Calculated properties

La4Mg3Ga [R-3m]; HSE06; average DOS within approximately ±0.2 eV of the Fermi level 0.891 states/eV per atom
fluorite-type platinum dialuminide, +2.4% uniaxial strain along [111]; rVV10+SOC; average DOS within approximately ±0.2 eV of the Fermi level 0.413 states/eV per atom; Fermi velocity averaged over the Fermi surface 9.138 10⁵ m/s; energy relative to the unstrained structure 3.488 meV/atom; longitudinal stress in uniaxial tension (+) or compression (−) 2.543 GPa
NiZnGa [Imma]; HSE06; average DOS within approximately ±0.2 eV of the Fermi level 0.298 states/eV per atom
WRuAl [P3112], on the lattice of WCuAl; AM05+SOC; average DOS within approximately ±0.2 eV of the Fermi level 0.695 states/eV per atom
CGe [Pmm2]; LDA (remark: doubtful); average DOS within approximately ±0.2 eV of the Fermi level 0.103 states/eV per atom
CoPdP [P4/nmm]; HSE06; average DOS within approximately ±0.2 eV of the Fermi level 0.166 states/eV per atom
Ta2AlC MAX phase [P63/mmc], +1.2% biaxial strain in the (10-10) plane; SCAN+rVV10; average DOS within approximately ±0.2 eV of the Fermi level 0.316 states/eV per atom; energy relative to the unstrained structure 4.995 meV/atom; avg. in-plane stress (+ = tension) 4.425 GPa
Mg3RuNi2In3 [P-62m]; optB88-vdW; average DOS within approximately ±0.2 eV of the Fermi level 0.536 states/eV per atom
NbInPb [Cmcm]; HSE06; average DOS within approximately ±0.2 eV of the Fermi level 0.237 states/eV per atom
Li2IrIn [F-43m]; BEEF-vdW; average DOS within approximately ±0.2 eV of the Fermi level 0.328 states/eV per atom; Fermi velocity averaged over the Fermi surface 7.619 10⁵ m/s
Au2Sn3In [P-6m2]; HSE06 (remark: doubtful: it relaxed to a cell whose proportions differ from the given one's by over 8%); average DOS within approximately ±0.2 eV of the Fermi level 0.409 states/eV per atom
TaRh4Al5 [P4/mmm]; mBEEF; average DOS within approximately ±0.2 eV of the Fermi level 0.296 states/eV per atom